Computed values

SOGGA11 run on rhombohedral Cu7Ag2 (R-3) finished: density of states within about 0.4 eV of the Fermi level = 0.306 states/eV per atom
mBEEF run on Y2FeRu3As2P2 (C2) finished: density of states within about 0.4 eV of the Fermi level = 0.359 states/eV per atom
BEEF-vdW run on ScNbSi (I4/mmm), neutral Sc-on-Nb antisite, 30-atom cell finished: density of states within about 0.4 eV of the Fermi level = 0.880 states/eV per atom
r2SCAN run on gamma′-trinickel aluminide, lead substitutional on nickel (Pb_Ni), 1-in-24 replacement finished: density of states within about 0.4 eV of the Fermi level = 0.617 states/eV per atom, spin polarisation near the Fermi level = -37.58 %, net spin moment of the cell = 4.053 μB, largest spin moment on one atom = 0.378 μB
OFR2 run on orthorhombic IrTa (Pmma), bismuth substitutional on iridium (site 2 of 2), 1 in 12 finished: density of states within about 0.4 eV of the Fermi level = 0.720 states/eV per atom
HSE06 run on cubic ZnFe4Ta (F-43m), zirconium substitutional on tantalum (Zr_Ta), 1-in-4 replacement finished: density of states within about 0.4 eV of the Fermi level = 0.511 states/eV per atom, spin polarisation near the Fermi level = -27.32 %, net spin moment of the cell = 39.28 μB, largest spin moment on one atom = 3.033 μB
vdW-DF-cx run on ScHf5N5 (P-1), P substituting for N (site 2 of 3), 1 in 15 finished: density of states within about 0.4 eV of the Fermi level = 0.329 states/eV per atom
r2SCAN run on orthorhombic Mn6V5Si (Cmmm) (remark: doubtful) finished: density of states within about 0.4 eV of the Fermi level = 0.427 states/eV per atom, spin polarisation near the Fermi level = 39.53 %, largest spin moment on one atom = 2.892 μB
PBEsol run on Ti6O7 (C2/m) finished: density of states within about 0.4 eV of the Fermi level = 0.375 states/eV per atom
PBEsol run on triclinic ScY3La2Te6 (P-1), neutral antisite scandium on the yttrium sublattice (Sc_Y) (site 1 of 2), 36-atom simulation cell finished: density of states within about 0.4 eV of the Fermi level = 0.709 states/eV per atom
r2SCAN run on Sc3ZnAl3Ge2 (P31m), neutral Ge vacancy, 27-atom cell finished: density of states within about 0.4 eV of the Fermi level = 0.507 states/eV per atom
HSE06 run on Nb3S4 (P63/m), Pd substituting for Nb, 1 in 12 finished: density of states within about 0.4 eV of the Fermi level = 0.277 states/eV per atom